Calculated properties

HfTiN2O [No. 107], Zr substitutional on Ti (Zr_Ti), 1 out of 5 by DFT (LDA) (remark: doubtful: it includes the strain energy of another functional's geometry) → substitutional energy -0.4 eV
ZrNi6Sb [No. 123] by DFT-r2SCAN → atomic volume 13 A^3/atom
InGa2P3 [No. 6], Te substitutional on P (Te_P) (site 6 of 6), 1 out of 12 by DFT-r2SCAN → cell length a 6.969 Å, lattice parameter b 3.997 Å, c-axis length 9.859 Å, ⟨d_NN⟩ (dopant site, 4-fold coordination) 2.749 Å, relative change in mean atomic volume 3.991 %
GaSbSe2Te [No. 156] by HSE06+D3(BJ) → density of states N(E) averaged over approximately E_F ± 0.4 eV 0.082 states/eV per atom
Fe5Ga3 [No. 65], neutral vacancy on the Fe sublattice (V_Fe) (site 1 of 3), 32 atoms per supercell by DFT-PBEsol → density of states N(E) averaged over approximately E_F ± 0.4 eV 0.854 states/eV per atom, spin polarisation of the electronic states near the Fermi level -55.97 %, total magnetization of the cell 38.14 μB, maximum spin magnetic moment on a single atom 2.137 μB
CaMgLa2 [No. 99], (110)-oriented surface, d_slab = 13.0 Å by r2SCAN+SOC (remark: doubtful: it includes the strain energy of another functional's geometry) → E_surf 0.7 J/m^2
ordered Cd0.625Hg0.375S0.5Se0.5 [No. 160], As substitutional on Se (As_Se) (site 2 of 4), 1 out of 12 by DFT-HSE06 → substitutional energy 1.7 eV
MgCd6Te7 [No. 44], neutral native Mg interstitial (Mg_i), 28 atoms per supercell by DD-r2SCANH+SOC → calculated largest energy gap near the Fermi level 1.063 eV, calculated highest occupied to lowest unoccupied eigenvalue gap 1.063 eV
Cu3Au-type PtNi3, Nb substitutional on Pt (Nb_Pt), 1 out of 8 by DFT-r2SCAN → cell length a 3.625 Å, ⟨d_NN⟩ (dopant site, 12-fold coordination) 2.555 Å, relative change in mean atomic volume 0.173 %
stannite Cu2CdSnS4, As substitutional on Cd (As_Cd), 1 out of 4 by revM06 (remark: doubtful) → total magnetization of the cell 0.250 μB, maximum spin magnetic moment on a single atom 0.054 μB
MgYRh4Sb2 [No. 166], (11-20)-oriented surface, d_slab = 8.9 Å by MACE-MPA-0 (machine-learned potential) → E_surf 1.1 J/m^2
YZrN2 [R-3m], (10-10) surface, 9.5 Å film by DFT-PBEsol → work function φ 3.7 eV
PtGeTe [No. 198], (001)-oriented surface, d_slab = 9.4 Å by DFT-HSE06 → electron affinity χ 4.6 eV
BaZnGa [No. 62], (010)-oriented surface, d_slab = 7.3 Å by r2SCAN+D4+SOC → calculated bandgap energy 0.0 eV
NbW5Mo4 [No. 123], (101)-oriented surface, d_slab = 12.4 Å by DFT-HSE06 → calculated bandgap energy 0.0 eV
TiPdNiSn [No. 216] by DFT-HSE06 → density of states N(E) averaged over approximately E_F ± 0.2 eV 0.406 states/eV per atom, average Fermi velocity 4.737 10⁵ m/s
ilmenite-type CaSnO3, (10-11)-oriented surface, d_slab = 4.5 Å by HISS+SOC → electron affinity χ 1.4 eV
Sc5Si3 [P63/mcm], In substituting for Si, 1 in 12 by PET-OMat-S (machine-learned potential) → substitutional energy 1.3 eV
In5AlAs3Sb3 [P3m1], neutral In-on-Sb antisite (site 2 of 3), 36-atom cell, from the pure elements by vdW-DF2 (remark: doubtful: it includes the strain energy of another functional's geometry) → formation enthalpy 1.0 eV
La2Zn3Ga2 [C2/m] by DFT-r2SCAN → elastic-constant Debye temperature T_D 255.7 K
Zr2CuP [Amm2], neutral Zr vacancy (next to 4 Cu and 3 P), 28-atom cell by DFT (LDA) → density of states N(E) averaged over approximately E_F ± 0.4 eV 0.689 states/eV per atom
dhcp FeH, (11-20)-oriented surface, d_slab = 6.5 Å by DFT-PBEsol → magnetic moment 1.1 μB/atom
Pt4Si [No. 129], (100)-oriented surface, d_slab = 5.9 Å by BLYP (remark: doubtful) → density of states N(E) averaged over approximately E_F ± 0.2 eV 0.929 states/eV per atom
SrAgCuGe2 [No. 119] by DFT-PBEsol → elastic stiffness constant C33 134.7 GPa, elastic stiffness constant C44 41.35 GPa, Poisson's ratio (Voigt–Reuss–Hill average) 0.283